Computed values

According to r2SCAN, TaMo7 [Im-3m] has an electron-phonon coupling constant λ of 0.309 and an average distance an electron travels between collisions at 300 K of 16.87 nm.
According to GFN1-xTB (tight binding), the tin titanium sulfide SnTi₃S₈ [#12] (remark: doubtful: it relaxed to a cell whose proportions differ from the given one's by over 8%) has a cell volume per atom of 16.9 A^3/atom.
According to MACE-MPA-0+D3(BJ) (machine-learned potential), Ca2P2O7 [C2/m] has a bulk elastic modulus of 93 GPa.
According to PBEsol, Sc2YN3 [Immm] has a bulk elastic modulus of 194 GPa.
At the HSE03 level, Ga₂S₂Te [#109] (-3% strain applied along the [100] axis) shows a calculated bandgap of 2.73 eV.
At the r2SCAN level, YIr intermetallic [#194] (remark: doubtful) shows an intraband plasma frequency ω_p (E ∥ ab) of 3.397 eV.
According to PBEsol+D3, GaAl3As3Sb [Cm] has a direction-averaged hole mass m_h (harmonic mean) of 0.178 mₑ.
At the PBEsol level, the cadmium magnesium selenide Cd₃Mg₂Se₅ [#160] (sheared by +1.2% between the [1-100] and [11-20] axes) shows a ΔE vs. the undeformed cell of 0.218 meV atom⁻¹ and a shear stress component of 0.212 GPa.
At the r2SCAN+D3(BJ) level, ZrTiTe4 [C2/m] shows a DOS within ~0.2 eV of E_F of 0.317 states/eV per atom.
At the MS2 level, MgCd3S4 [P-43m] (-0.8% biaxial strain in the (001) plane) shows a cell volume per atom of 24.5 A^3/atom.
According to TASK, InGeCrF₆ [#143] (+0.75% strain applied along the [11-20] axis) has a largest atomic spin magnetic moment of 3.059 Bohr magnetons.
At the r2SCAN level, HfAuLi2 [F-43m] (on the lattice of HfAuZn2) shows a mean nearest-neighbour (NN) spacing of 2.785 Å and a mean distance between the lithium site and the 8 closest atoms of 2.785 Å.